Computed values

Y<sub>3</sub>RuAl<sub>3</sub>Sn<sub>2</sub> (P-62m) by OFR2 (remark: doubtful: it includes the strain energy of another functional's geometry) → formation enthalpy -0.73 eV atom⁻¹
Hf<sub>2</sub>NbIn (P4/mmm) by HSE06 → theoretical band-gap energy 0.00 eV